- (010) CaAgSb surface in #62, d_slab = 6.8 Å: PET-MAD-S 1.6 (machine-learned potential) specific surface energy 0.83 J m⁻²
- (100) Sr₂As surface in #139, d_slab = 7.1 Å: optB88-vdW (remark: doubtful: it includes the strain energy of another functional's geometry) specific surface energy 0.60 J m⁻²
- CaCo2Si2 in I4/mmm, (100) surface, 9.6 Å film: HSE06 (remark: doubtful: it includes the strain energy of another functional's geometry) specific surface energy 2.05 J m⁻²
- (001) NiCu surface in #141, d_slab = 12.2 Å: PBEsol specific surface energy 2.31 J m⁻²
- (010) Pd₃Sb₂ surface in #72, d_slab = 21.7 Å: r²SCAN specific surface energy 0.58 J m⁻²
- InBr2 in Pnna, (001) surface, 15.5 Å film: r²SCAN specific surface energy 0.06 J m⁻²
- (110) Pt₄NiAg surface in #123, d_slab = 3.9 Å: HSE06 (remark: doubtful: it includes the strain energy of another functional's geometry) specific surface energy 1.87 J m⁻²
- YNpSb2 in P4/mmm, (110) surface, 6.1 Å film: PET-OMat-S (machine-learned potential) specific surface energy 0.55 J m⁻²
- (110) RhPtNiGa surface in #216, d_slab = 8.4 Å: PBEsol specific surface energy 1.85 J m⁻²
- (101̄1) V₂WMo₂ surface in #166, d_slab = 10.8 Å: r²SCAN+rVV10 specific surface energy 3.76 J m⁻²
- LaZnAsN in R3m, (11-20) surface, 5.9 Å film: PBEsol specific surface energy 0.86 J m⁻²
- (112̄0) ScAl₂ surface in #191, d_slab = 8.9 Å: PBEsol specific surface energy 1.41 J m⁻²
- In2Ga3N3As2 in Cm, (010) surface, 5.4 Å film: PET-OMAD-S (machine-learned potential) specific surface energy 0.78 J m⁻²
- K2MgH4 in I4/mmm, (001) surface, 20.1 Å film: r²SCAN specific surface energy 0.14 J m⁻²
- (110) Co₅InAl₄ surface in #123, d_slab = 4.0 Å: HSE06 (remark: doubtful: it includes the strain energy of another functional's geometry) specific surface energy 1.39 J m⁻²
- (112̄0) Ga₅NP₃As surface in #160, d_slab = 5.6 Å: PET-OMAD-S+D3(BJ) (machine-learned potential) specific surface energy 1.01 J m⁻²
- (010) Ag₂CuAl₄ surface in #44, d_slab = 9.6 Å: mBEEF (remark: doubtful: it includes the strain energy of another functional's geometry) specific surface energy 1.01 J m⁻²
- (101) Co₂ZnAl₃ surface in #123, d_slab = 10.9 Å: optB86b-vdW (remark: doubtful: it includes the strain energy of another functional's geometry) specific surface energy 2.02 J m⁻²
- (001) FePt₂Ni₆ surface in #12, d_slab = 7.2 Å: EAM (force field) specific surface energy 3.17 J m⁻²
- (100) H₂V₂O₅ surface in #12, d_slab = 17.9 Å: PBEsol specific surface energy 0.43 J m⁻²
- K2CaSn2S4 in C2/m, (010) surface, 4.0 Å film: r²SCAN+rVV10 specific surface energy 0.36 J m⁻²
- (101̄0) YPd₂Sb surface in #194, d_slab = 11.7 Å: HSE03 (remark: doubtful: it includes the strain energy of another functional's geometry) specific surface energy 1.33 J m⁻²
- (010) Sc₃Hf₂ZrN₆ surface in #12, d_slab = 4.8 Å: PBEsol specific surface energy 3.32 J m⁻²
- (101̄0) SrMg₂Ag₂Sn₂ surface in #166, d_slab = 6.8 Å: r²SCAN specific surface energy 0.95 J m⁻²
- (010) K₂AuCoO₄ surface in #38, d_slab = 11.1 Å: r²SCAN+rVV10 (remark: doubtful: it includes the strain energy of another functional's geometry) specific surface energy 0.33 J m⁻²
- (111) Ti₃Te surface in #221, d_slab = 11.8 Å: PET-OMat-S (machine-learned potential) specific surface energy 1.07 J m⁻²
- (112̄0) InBiTe₂ surface in #160, d_slab = 11.0 Å: SevenNet-0 (machine-learned potential) specific surface energy 0.20 J m⁻²
- (001) TaV₂N surface in #12, d_slab = 8.4 Å: MACE-MPA-0 (machine-learned potential) specific surface energy 2.77 J m⁻²
- Pt5Cu in P4/mmm, (110) surface, 5.8 Å film: PBEsol specific surface energy 2.24 J m⁻²
- (112̄0) HfTaNb₂C₄ surface in #160, d_slab = 7.9 Å: r²SCAN+SOC (remark: doubtful: it includes the strain energy of another functional's geometry) specific surface energy 3.43 J m⁻²
- AlB2-type TaB2 in P6/mmm, (10-11) surface, 12.4 Å film: HISS (remark: doubtful: it includes the strain energy of another functional's geometry) specific surface energy 1.69 J m⁻²
- (001) Sc₄O₅ surface in #87, d_slab = 8.6 Å: BEEF-vdW (remark: doubtful: it includes the strain energy of another functional's geometry) specific surface energy 0.85 J m⁻²